Computed values

compound & space group & theory & result \\
\hline
orthorhombic Ba2MnSnSe5 & #36 & HSE06 & theoretical band gap 0.19 eV \\
tetragonal Nb4WMo3 & #123 & r2SCAN & colour CIELAB (L*) 79; colour CIELAB (a*) 3; colour CIELAB (b*) -2; colour CIELAB (C*) 3 \\